Calculated properties

Within DFT-HSE06, an O vacancy near the interface of SiO2 on Si3N4 (model 2) (distance to interface 1 = 5.4 Å, in a-SiO2, Si coordination number 2) (remark: one site in one model; a metastable level; the carrier is trapped on other atoms nearby; its rebonding leaves an atom further out short of a bond; this method missed its lab check) is found to have a transition level above valence band of amorphous Si3N4 (+2/+1) of 0.76 eV, a transition level below conduction band of amorphous Si3N4 (+2/+1) of 3.68 eV, a transition level above valence band of amorphous SiO2 (+2/+1) of 3.44 eV and a transition level below conduction band of amorphous SiO2 (+2/+1) of 4.03 eV.